Simulation summary

rhombohedral LaAlO3 (R-3c), Mg on Al's site next to a vacancy of Al by DFT (r2SCAN) (remark: the host may rearrange around Mg_Al–v_Al(+2); a level of Mg_Al–v_Al may be missing) → metastable transition level above valence band (+2/+1) -0.07 eV